1. phosphorus at the Σ19 (116)[1-10] symmetric tilt boundary of body-centered cubic Mo, A = 0.61 nm² per solute: DFT-r2SCAN (remark: this method missed its lab check) E_seg,min (from a bulk Mo substitutional site, negative if bound) -2.52 eV